First-principles data

4H-SiC (P63mc), Ga on Si's site next to Mg on Si's site, 4H polytype, charge -1, Cs symmetry
functional: PBEsol at r²SCAN's lattice
remark: the ground state's spin is unsure
average distance between the defect Mg atom and 4 neighboring C atoms: 2.095 Å